Calculated properties

Within HSE06 on r2SCAN geometries, Ni_Ga substitutional defect at a 30° Shockley partial with Ga core in cubic gallium monoarsenide [F-43m, No. 216] (Burgers vector 1/6⟨112⟩, line along ⟨110⟩, glide plane (111), core structure: glide set, with its core atoms paired along the line, one defect per 16.0 Å of line) (remark: not checked against measurements) is found to have a most stable charge state (at the core, Fermi level at mid-gap) of 0.00 e, a most stable charge state (in the bulk, Fermi level at mid-gap) of -1 e, a transition level above the bulk valence band (0/-1, at the core) of 1.03 eV, a transition level above the bulk valence band (0/-1, in the bulk) of 0.11 eV and a transition level above the bulk valence band (-1/-2, in the bulk) of 1.26 eV.